DFT results

Crystal & Case & Functional & Remark & Result \\
\hline
4-atom Pt nanocluster on the CH$_3$-capped Si(111) surface, one CH$_3$ per top Si atom & lowest form found, unreacted with the surface & r2SCAN+rVV10 & this method missed its lab check; includes a reaction with the surface; rests on an intact structure that is metastable against reacting with the surface & E$_b$/n relative to isolated adatoms (positive = attractive) -0.86 eV \\
6-atom rhenium nucleus on the clean α-Al$_2$O$_3$(0001) surface & lowest form found, unreacted with the surface & HSE06+D3(BJ)//r2SCAN+rVV10 & the same calculation in r2SCAN+rVV10 missed its lab check; the flat form isn't level & E$_b$/n relative to isolated adatoms (positive = attractive) 3.07 eV; per-atom atomization energy of the supported cluster, to free atoms and the bare surface 4.64 eV; binding energy relative to separate adsorbed clusters of 4 and 2 atoms (positive if bound) 5.15 eV \\
5-atom Mo cluster on the Cu(111) surface & lowest form found, unreacted with the surface & PBEsol & the same calculation in r2SCAN+rVV10 missed its lab check & E$_b$/n relative to isolated adatoms (positive = attractive) 2.20 eV; adatom detachment energy (one atom, final state an isolated adatom) 2.19 eV; formation energy per atom with respect to bulk metal 2.05 eV; per-atom atomization energy of the supported cluster, to free atoms and the bare surface 5.07 eV; binding energy relative to separate adsorbed clusters of 3 and 2 atoms (positive if bound) 1.38 eV \\
a 6-atom Ag cluster on TiN(111), with a full layer of F in the places of the next N & lowest form found, unreacted with the surface & RPBE & the same calculation in r2SCAN+rVV10 missed its lab check; a larger cell may hold a lower, longer shape; an idealized termination & E$_b$/n relative to isolated adatoms (positive = attractive) 1.21 eV; formation energy per atom with respect to bulk metal 0.79 eV; per-atom atomization energy of the supported cluster, to free atoms and the bare surface 1.23 eV; binding energy relative to separate adsorbed clusters of 4 and 2 atoms (positive if bound) 1.82 eV; binding energy relative to separate adsorbed clusters of 3 and 3 atoms (positive if bound) 2.53 eV \\
a 6-atom Ir cluster on α-cristobalite SiO2(101) with 4.9 Cl per nm² & lowest form found, unreacted with the surface & rev-vdW-DF2 & the same calculation in r2SCAN+rVV10 missed its lab check; rests on an intact structure that is metastable against reacting with the surface & E$_b$/n relative to isolated adatoms (positive = attractive) 2.70 eV; formation energy per atom with respect to bulk metal 3.25 eV; per-atom atomization energy of the supported cluster, to free atoms and the bare surface 4.46 eV; binding energy relative to separate adsorbed clusters of 3 and 3 atoms (positive if bound) 5.58 eV \\
a 5-atom Pd cluster on bare AlN(10-10) & lowest form found, unreacted with the surface & PBEsol & the same calculation in r2SCAN+rVV10 missed its lab check; a larger cell may hold a lower, longer shape & E$_b$/n relative to isolated adatoms (positive = attractive) 0.53 eV; adatom detachment energy (one atom, final state an isolated adatom) 1.07 eV; formation energy per atom with respect to bulk metal 0.85 eV; per-atom atomization energy of the supported cluster, to free atoms and the bare surface 3.59 eV; binding energy relative to separate adsorbed clusters of 3 and 2 atoms (positive if bound) 1.34 eV \\
supported Cu_3 cluster on bare c-TaN(100) with a distorted substrate & lowest form found, unreacted with the surface & PBEsol & the same calculation in r2SCAN+rVV10 missed its lab check; a soft, vacancy-free slab, unlike the real crystal & E$_b$/n relative to isolated adatoms (positive = attractive) 0.63 eV; adatom detachment energy (one atom, final state an isolated adatom) 0.94 eV; formation energy per atom with respect to bulk metal 1.05 eV; per-atom atomization energy of the supported cluster, to free atoms and the bare surface 3.02 eV \\
4-atom Au cluster on Ru(0001), with a full layer of H in fcc hollows & lowest form found, unreacted with the surface & r2SCAN+rVV10 & this method missed its lab check; rests on an intact structure that is metastable against reacting with the surface & E$_b$/n relative to isolated adatoms (positive = attractive) 0.67 eV; adatom detachment energy (one atom, final state an isolated adatom) 1.04 eV; binding energy relative to separate adsorbed clusters of 2 and 2 atoms (positive if bound) 2.39 eV \\
Ni_5 adsorbed on a 2D h-BN monolayer & lowest form found, unreacted with the surface & PBEsol & the same calculation in r2SCAN+rVV10 missed its lab check & E$_b$/n relative to isolated adatoms (positive = attractive) 1.63 eV; adatom detachment energy (one atom, final state an isolated adatom) 1.88 eV; formation energy per atom with respect to bulk metal 2.31 eV; per-atom atomization energy of the supported cluster, to free atoms and the bare surface 3.15 eV; binding energy relative to separate adsorbed clusters of 3 and 2 atoms (positive if bound) 3.30 eV \\
2-atom copper cluster supported on monolayer HfS$_2$ in the 1T phase & lowest form found, unreacted with the surface & rev-vdW-DF2 & the same calculation in r2SCAN+rVV10 missed its lab check & E$_b$/n relative to isolated adatoms (positive = attractive) -0.31 eV; adatom detachment energy (one atom, final state an isolated adatom) -0.62 eV; formation energy per atom with respect to bulk metal 1.32 eV; per-atom atomization energy of the supported cluster, to free atoms and the bare surface 2.28 eV \\
Mo2 cluster adsorbed on monolayer WSe$_2$ & lowest form found, unreacted with the surface & HSE06+D3(BJ)//r2SCAN+rVV10 & the same calculation in r2SCAN+rVV10 missed its lab check; rests on an intact structure that is metastable against reacting with the surface & E$_b$/n relative to isolated adatoms (positive = attractive) 1.00 eV; adatom detachment energy (one atom, final state an isolated adatom) 2.00 eV; per-atom atomization energy of the supported cluster, to free atoms and the bare surface 2.01 eV \\
Cu_6 on clean MgO(100) & lowest form found, unreacted with the surface & r2SCAN+rVV10 & this method missed its lab check & E$_b$/n relative to isolated adatoms (positive = attractive) 1.31 eV; adatom detachment energy (one atom, final state an isolated adatom) 2.10 eV; formation energy per atom with respect to bulk metal 1.46 eV; per-atom atomization energy of the supported cluster, to free atoms and the bare surface 2.68 eV; binding energy relative to separate adsorbed clusters of 4 and 2 atoms (positive if bound) 2.42 eV; binding energy relative to separate adsorbed clusters of 3 and 3 atoms (positive if bound) 2.91 eV \\
Bi2 cluster adsorbed on monolayer MoS$_2$ & lowest form found, unreacted with the surface & r2SCAN+rVV10 & this method missed its lab check & E$_b$/n relative to isolated adatoms (positive = attractive) 1.01 eV; adatom detachment energy (one atom, final state an isolated adatom) 2.02 eV; per-atom atomization energy of the supported cluster, to free atoms and the bare surface 1.33 eV \\
Ru_3 on clean monoclinic HfO$_2$(-111) & lowest form found, unreacted with the surface & rev-vdW-DF2 & the same calculation in r2SCAN+rVV10 missed its lab check; rests on an intact structure that is metastable against reacting with the surface; the flat form isn't level & E$_b$/n relative to isolated adatoms (positive = attractive) 1.18 eV; adatom detachment energy (one atom, final state an isolated adatom) 1.95 eV \\
6-atom Pt cluster on the W(110) surface & lowest form found, unreacted with the surface & PBEsol & the same calculation in r2SCAN+rVV10 missed its lab check & E$_b$/n relative to isolated adatoms (positive = attractive) 0.22 eV; adatom detachment energy (one atom, final state an isolated adatom) 0.29 eV; formation energy per atom with respect to bulk metal -0.89 eV; binding energy relative to separate adsorbed clusters of 4 and 2 atoms (positive if bound) 0.52 eV; binding energy relative to separate adsorbed clusters of 3 and 3 atoms (positive if bound) 0.54 eV \\
4-atom cobalt cluster supported on bare β-Si$_3$N$_4$(0001) & lowest form found, unreacted with the surface & HSE06+D3(BJ)//r2SCAN+rVV10 & the same calculation in r2SCAN+rVV10 missed its lab check; the program warned about an electronic state; the surface is metastable, as it has a lower form & E$_b$/n relative to isolated adatoms (positive = attractive) -0.09 eV; per-atom atomization energy of the supported cluster, to free atoms and the bare surface 3.91 eV; binding energy relative to separate adsorbed clusters of 2 and 2 atoms (positive if bound) 0.73 eV \\
a 5-atom Mg cluster on graphene & lowest form found, unreacted with the surface & rev-vdW-DF2 & the same calculation in r2SCAN+rVV10 missed its lab check; a larger cell may hold a lower, longer shape; a cluster came too near its periodic image & E$_b$/n relative to isolated adatoms (positive = attractive) 0.22 eV; adatom detachment energy (one atom, final state an isolated adatom) 0.26 eV; formation energy per atom with respect to bulk metal 0.99 eV; per-atom atomization energy of the supported cluster, to free atoms and the bare surface 0.38 eV; binding energy relative to separate adsorbed clusters of 3 and 2 atoms (positive if bound) 0.86 eV \\